Simulation summary

As$_{2}$H$_{4}$NO$_{7}$Sc (space group P2$_{1}$/c) by r2SCAN -> ΔE(VB1–VB2) 0.00 eV
Ag$_{2}$BaInPd (space group Imm2) by r2SCAN -> bare Drude plasma energy 4.84 eV, minimum unscreened plasma energy over polarizations 4.05 eV, lowest plasmon excitation energy 7.99 eV, −ε′/ε″ (633 nm) 0.76, α$_{s}$ (opaque sample) 34 %, visible transmittance T$_{vis}$ at a film thickness of 10 nm 38 %